With GGA-PBEsol, we obtain for CrPd4 in I4/m (remark: not the ground state) a computed band gap of 0.0 eV.

With HSE06 hybrid DFT, we obtain for rhombohedral Si2CGe in #160 a computed band gap of 0.0 eV.

With HISS, we obtain for hexagonal CrNi5 in #189 a computed band gap of 0.0 eV.

Calculations on tetragonal ZrCu5Ga in #123 with HSE06 hybrid DFT (remark: doubtful: it relaxed to a cell whose proportions differ from the given one's by over 8%) yield a computed band gap of 0.0 eV.